EAM (force field) predicts that TiFePd2 [#139] has a bulk elastic modulus of 154 GPa. MACE-MPA-0 (machine-learned potential) gives W2Ru5Co [#38] a bulk elastic modulus of 345 GPa. r2SCAN gives Hf2InTe4 [#10] a bulk elastic modulus of 26 GPa. PET-OMat-S (machine-learned potential) gives ScC2 [#15] a bulk elastic modulus of 97 GPa. EAM (force field) gives Pd3Ag2Cu2 [#12] a bulk elastic modulus of 150 GPa. PBEsol predicts that YSe [#216] has a bulk elastic modulus of 56 GPa. Experiment gives YSe (Fm-3m) a bulk modulus of 82 GPa. HSE06 predicts that Ti5Ir3 [#229] has a bulk elastic modulus of 219 GPa. MACE-MPA-0 (machine-learned potential) gives Nb8Pd [Fmmm] a bulk elastic modulus of 181 GPa. PET-OMat-S (machine-learned potential) predicts that Sc5HfMn4 [#123] (remark: doubtful: it relaxed to a cell whose proportions differ from the given one's by over 8%) has a bulk elastic modulus of 42 GPa. r2SCAN predicts that NbRu4Al [#216] has a bulk elastic modulus of 252 GPa. SevenNet-0 (machine-learned potential) gives Sc2Ta2BC2 [#1] a bulk elastic modulus of 136 GPa. MACE-MPA-0 (machine-learned potential) predicts that CuNi2In2 [#164] has a bulk elastic modulus of 97 GPa. MACE-MPA-0 (machine-learned potential) predicts that Zn2As2O7 [#2] has a bulk elastic modulus of 97 GPa. MACE-MPA-0 (machine-learned potential) predicts that Fe2Pd5 [#15] has a bulk elastic modulus of 157 GPa. PET-OMat-S (machine-learned potential) predicts that Ag2ZnSiTe4 [#82] has a bulk elastic modulus of 41 GPa. PET-OMat-S (machine-learned potential) predicts that RuAl2 [Cmcm] has a bulk elastic modulus of 161 GPa.